We ran r2SCAN shifted to the HSE06 gap on BaF4 (P21/m, No. 11) and found that its index of refraction at 589 nm is 2.26 and its Abbe number (νd) is 4.5.

When Ba2LaMnSe5 (Cmc21) is calculated with r2SCAN+rVV10, the RMS atomic displacement (Mn, a axis, 298 K) is 0.106 Å, the RMS atomic displacement (Mn, b axis, 298 K) is 0.138 Å, the square root of the c-axis mean-square displacement (MSD) of Mn at 298 K is 0.134 Å, the RMS atomic displacement (Se, a axis, 298 K) is 0.107 Å, the RMS atomic displacement (Se, b axis, 298 K) is 0.135 Å and the square root of the c-axis mean-square displacement (MSD) of Se at 298 K is 0.125 Å.

When CuAu-ordered CuAlS2 is calculated with r²SCAN (remark: signs depend on the cell's orientation), the Pockels coefficient r51 is -0.17 pm/V.

When YMn2BC (Cm, No. 8) is calculated with r2SCAN + SOC, the magnetocrystalline anisotropy energy per unit volume is 0.069 MJ/m³ and the anisotropy energy E_ani is 0.013 meV per magnetic atom.

When Im-3 CoSb3(110) on F-43m GaN(110) is calculated with r2SCAN+rVV10, the work of separation is 1.19 J m⁻² and the interface dipole (ID) is -0.09 eV.

When SrIrPtAl2 (P4/nmm, No. 129) is calculated with r²SCAN, the principal component of the electric field gradient at the iridium site is 30.3 ×10²¹ V/m² and the EFG asymmetry parameter η at the Ir site is 0.00.

When Cs2CoMnSe4 (C2/c, No. 15) is calculated with r2SCAN+rVV10, the maximum integrated spin magnetization within an atomic sphere is 3.48 μB.

We ran r²SCAN on Ho3Pd2Ga9 (Immm, No. 71) and found that its universal anisotropic index is 0.69.